First-principles data

Task: estimate the DFT (r2SCAN) result for a neutral O vacancy in rutile GeO₂ (supercell of 24 atoms).
Answer: average nearest-neighbor outward relaxation at the defect site -0.055 angstrom and maximum host-atom displacement 0.110 angstrom

Task: estimate the DFT (LDA) result for a neutral Ru vacancy (next to 1 Ge, 6 Ru and 6 Si) in rhombohedral ordered RuGe₀.₂₅Si₀.₇₅ (R3) (supercell of 32 atoms).
Answer: average nearest-neighbor outward relaxation at the defect site -0.058 angstrom and maximum host-atom displacement 0.187 angstrom

Q: What does rev-vdW-DF2 give for a neutral Pb vacancy (site 1 of 3) in tetragonal MgPb₃O₄ (P4mm) (supercell of 32 atoms)?
A: The average nearest-neighbor outward relaxation at the defect site is 0.190 angstrom and the maximum host-atom displacement is 0.193 angstrom.

Q: What does DFT (PBE) give for a neutral Hg vacancy (site 3 of 3) in HgS (P63mc) (36-atom cell)?
A: The average nearest-neighbor outward relaxation at the defect site is -0.093 angstrom and the maximum host-atom displacement is 0.235 angstrom.